Calculated properties

At the r²SCAN level, AuHfN in Pmmn, no. 59 shows a colour CIELAB (L*) of 70, a colour CIELAB (a*) of 6, a colour CIELAB (b*) of 9 and a colour CIELAB (C*) of 11.
At the r²SCAN level, CuAg4Au4 in I4/mmm, no. 139 shows a colour CIELAB (L*) of 90, a colour CIELAB (a*) of 2, a colour CIELAB (b*) of 26 and a colour CIELAB (C*) of 26.
At the r²SCAN level, CaRuP in P4/nmm shows a colour CIELAB (L*) of 72, a colour CIELAB (a*) of -1, a colour CIELAB (b*) of 6 and a colour CIELAB (C*) of 6.
At the r²SCAN level, RhSn4 in Ccce shows a colour CIELAB (L*) of 83, a colour CIELAB (a*) of 0.00, a colour CIELAB (b*) of -1 and a colour CIELAB (C*) of 1.
At the r²SCAN level, TiZnAl2 in P4/mmm shows a colour CIELAB (L*) of 78, a colour CIELAB (a*) of -5, a colour CIELAB (b*) of 6 and a colour CIELAB (C*) of 8.
At the r²SCAN level, Y2ScPt4Ga3 in P-4m2, no. 115 shows a colour CIELAB (L*) of 75, a colour CIELAB (a*) of -2, a colour CIELAB (b*) of 5 and a colour CIELAB (C*) of 5.
At the r²SCAN level, Ag2Au2Zn in Cmc21, no. 36 shows a colour CIELAB (L*) of 90, a colour CIELAB (a*) of 2, a colour CIELAB (b*) of 6 and a colour CIELAB (C*) of 6.
According to r²SCAN, Ca5ScAu6 in Cmmm, no. 65 has a colour CIELAB (L*) of 72, a colour CIELAB (a*) of 15, a colour CIELAB (b*) of -2 and a colour CIELAB (C*) of 15.